First-principles data

With ωB97M-V//ωB97X-D3(BJ), we obtain for the gas-phase dissociative ionization e⁻ + SiCl3(NHtBu) → SiCl3⁺ + NHtBu + 2 e⁻ (remark: not checked against measurements) a thermodynamic threshold energy at 0 K of 12.31 eV.
Calculations on the gas-phase dissociative electron attachment e⁻ + AuMe(CNMe) → Au(CNMe) + CH3⁻ (CNMe: methyl isocyanide) with B2GP-PLYP-D3(BJ)//ωB97X-D3(BJ) (remark: not checked against measurements) yield a thermodynamic threshold energy at 0 K of 3.55 eV.
Calculations on the gas-phase dissociative electron attachment e⁻ + SiCl3(OPh) → SiCl3⁻ + OPh with ωB97M-V//ωB97X-D3(BJ) (remark: not checked against measurements) yield a thermodynamic threshold energy at 0 K of 1.22 eV.
With r2SCAN-D4//ωB97X-D3(BJ), we obtain for the gas-phase dissociative ionization e⁻ + SFBr → SBr + F⁺ + 2 e⁻ (remark: not checked against measurements) a thermodynamic threshold energy at 0 K of 20.94 eV.
Calculations on dissociative electron ionisation of an isolated SnO(OH) molecule into Sn(OH)⁺, atomic oxygen and 2 outgoing electrons with PBE0-D3(BJ)//ωB97X-D3(BJ) (remark: not checked against measurements) yield a thermodynamic threshold energy at 0 K of 10.25 eV.
Calculations on the gas-phase ion-pair formation e⁻ + c-C4H3F5 → C4H3F4⁺ (SMILES F[C]1CC(F)C1(F)F) + F⁻ + e⁻ (parent molecule: 1,1,2,2,3-pentafluorocyclobutane) with ωB97M-V//ωB97X-D3(BJ) (remark: not checked against measurements) yield a thermodynamic threshold energy at 0 K of 10.25 eV.
Calculations on the gas-phase dissociative electron attachment e⁻ + CuCl(vtms) → CuCl⁻ + SiMe3(vinyl) (vtms: vinyltrimethylsilane) with B2GP-PLYP-D3(BJ)//ωB97X-D3(BJ) (remark: not checked against measurements) yield a thermodynamic threshold energy at 0 K of 0.63 eV.
Calculations on the gas-phase dissociative electron attachment e⁻ + SnO2 → SnO + O⁻ with r2SCAN-D4//ωB97X-D3(BJ) (remark: not checked against measurements) yield a thermodynamic threshold energy at 0 K of 1.12 eV.
With ωB97M-V//ωB97X-D3(BJ), we obtain for the gas-phase dissociative ionization e⁻ + RuH2Cl2 → RuH2Cl⁺ (rearranged) + Cl + 2 e⁻ (remark: not checked against measurements; a ground state's spin is unsure) a thermodynamic threshold energy at 0 K of 11.86 eV.
With r2SCAN-D4//ωB97X-D3(BJ), we obtain for the gas-phase dissociative ionization e⁻ + Ti(NCO)(OMe)3 → Ti(NCO)(OMe)2 + OCH3⁺ (rearranged) + 2 e⁻ (remark: not checked against measurements) a thermodynamic threshold energy at 0 K of 11.56 eV.
Calculations on the gas-phase ion-pair formation e⁻ + WF(OH) → WF⁺ + OH⁻ + e⁻ with B2GP-PLYP-D3(BJ)//ωB97X-D3(BJ) (remark: not checked against measurements; a ground state's spin is unsure) yield a thermodynamic threshold energy at 0 K of 11.78 eV.
With r2SCAN-D4//ωB97X-D3(BJ), we obtain for the gas-phase dissociative ionization e⁻ + VO2 → VO + O⁺ + 2 e⁻ (remark: not checked against measurements) a thermodynamic threshold energy at 0 K of 19.49 eV.
With B2GP-PLYP-D3(BJ)//ωB97X-D3(BJ), we obtain for dissociative electron ionisation of an isolated GeH4 molecule into GeH3⁺, atomic hydrogen and 2 outgoing electrons (remark: not checked against measurements) a thermodynamic threshold energy at 0 K of 11.42 eV.
Calculations on the gas-phase ion-pair formation e⁻ + BiS → Bi⁺ + S⁻ + e⁻ with ωB97M-V//ωB97X-D3(BJ) (remark: not checked against measurements; an atom's spin-orbit lowering may be too small) yield a thermodynamic threshold energy at 0 K of 8.39 eV.
With r2SCAN-D4//ωB97X-D3(BJ), we obtain for the gas-phase ion-pair formation e⁻ + SiHMeCl2 → SiHCl2⁻ + CH3⁺ + e⁻ (remark: not checked against measurements) a thermodynamic threshold energy at 0 K of 11.65 eV.
Calculations on H⁺ fragment ion production via e⁻ + CH2(SiH3)2 → SiH3CH2SiH2 + H⁺ + 2e⁻ in the gas phase (parent molecule: 1,3-disilapropane) with B2GP-PLYP-D3(BJ)//ωB97X-D3(BJ) (remark: not checked against measurements) yield a thermodynamic threshold energy at 0 K of 17.39 eV.
With r2SCAN-D4//ωB97X-D3(BJ), we obtain for the gas-phase dissociative ionization e⁻ + YCl2Br → YClBr⁺ + Cl + 2 e⁻ (remark: not checked against measurements) a thermodynamic threshold energy at 0 K of 11.82 eV.
Calculations on the gas-phase dissociative electron attachment e⁻ + ZrPhCl3 → ZrCl3⁻ + Ph with ωB97M-V//ωB97X-D3(BJ) (remark: not checked against measurements; a ground state's spin is unsure) yield a thermodynamic threshold energy at 0 K of 1.99 eV.
Calculations on H⁻ production by DEA to gas-phase CHF2CHF2 with CHF2CF2 as the neutral fragment (parent molecule: 1,1,2,2-tetrafluoroethane) with ωB97M-V//ωB97X-D3(BJ) (remark: not checked against measurements) yield a thermodynamic threshold energy at 0 K of 3.62 eV.
Calculations on the gas-phase ion-pair formation e⁻ + tBuNHNH2 → CH3C(CH2)(CH3)NHNH2⁺ (rearranged) + H⁻ + e⁻ (parent molecule: tert-butylhydrazine) with r2SCAN-D4//ωB97X-D3(BJ) (remark: not checked against measurements) yield a thermodynamic threshold energy at 0 K of 8.18 eV.
With r2SCAN-D4//ωB97X-D3(BJ), we obtain for the gas-phase ion-pair formation e⁻ + CF3CF2CH3 → CF3CF2CH2⁺ (rearranged) + H⁻ + e⁻ (parent molecule: 1,1,1,2,2-pentafluoropropane) (remark: not checked against measurements) a thermodynamic threshold energy at 0 K of 11.72 eV.
Calculations on the gas-phase dissociative electron attachment e⁻ + SbH2(OiPr) → SbH2⁻ + OiPr with ωB97M-V//ωB97X-D3(BJ) (remark: not checked against measurements) yield a thermodynamic threshold energy at 0 K of 1.40 eV.
Calculations on the gas-phase dissociative ionization e⁻ + Mo(allyl) → Mo⁺ + allyl + 2 e⁻ with B2GP-PLYP-D3(BJ)//ωB97X-D3(BJ) (remark: not checked against measurements) yield a thermodynamic threshold energy at 0 K of 8.98 eV.
Calculations on the gas-phase dissociative electron attachment e⁻ + SnCl2Br → SnCl2 + Br⁻ with PBE0-D3(BJ)//ωB97X-D3(BJ) (remark: not checked against measurements) yield a thermodynamic threshold energy at 0 K of -1.82 eV.
With r2SCAN-D4//ωB97X-D3(BJ), we obtain for the gas-phase dissociative electron attachment e⁻ + PdCpF → PdCp + F⁻ (remark: not checked against measurements; a ground state's spin is unsure; a structure keeps a stray imaginary mode) a thermodynamic threshold energy at 0 K of 0.86 eV.
Calculations on the gas-phase ion-pair formation e⁻ + Nb(NtBu) → Nb⁻ + NtBu⁺ (rearranged) + e⁻ with B2GP-PLYP-D3(BJ)//ωB97X-D3(BJ) (remark: not checked against measurements; an atom's spin-orbit lowering may be too small) yield a thermodynamic threshold energy at 0 K of 10.92 eV.
With ωB97M-V//ωB97X-D3(BJ), we obtain for the gas-phase dissociative electron attachment e⁻ + InCl3(NMe3) → InCl3⁻ + NMe3 (remark: not checked against measurements) a thermodynamic threshold energy at 0 K of -0.84 eV.
With ωB97M-V//ωB97X-D3(BJ), we obtain for the gas-phase dissociative ionization e⁻ + TaCl4(OiPr) → TaCl3(OiPr)⁺ + Cl + 2 e⁻ (remark: not checked against measurements) a thermodynamic threshold energy at 0 K of 10.18 eV.
With CCSD(T)//ωB97X-D3(BJ), we obtain for the gas-phase dissociative electron attachment e⁻ + RuI3 → RuI2 + I⁻ (remark: not checked against measurements) a thermodynamic threshold energy at 0 K of -1.31 eV.
With B2GP-PLYP-D3(BJ)//ωB97X-D3(BJ), we obtain for the gas-phase dissociative ionization e⁻ + PdI → Pd⁺ + I + 2 e⁻ (remark: not checked against measurements; includes a large, rough spin-orbit shift) a thermodynamic threshold energy at 0 K of 10.30 eV.
With B2GP-PLYP-D3(BJ)//ωB97X-D3(BJ), we obtain for the gas-phase ion-pair formation e⁻ + SnMe2(OMe) → SnMe2⁺ + OCH3⁻ + e⁻ (remark: not checked against measurements) a thermodynamic threshold energy at 0 K of 8.40 eV.
With r2SCAN-D4//ωB97X-D3(BJ), we obtain for the gas-phase ion-pair formation e⁻ + IrCp(C2Me2)(CO) → IrCp(CO)⁻ + MeC≡CMe⁺ + e⁻ (C2Me2: 2-butyne) (remark: not checked against measurements) a thermodynamic threshold energy at 0 K of 9.93 eV.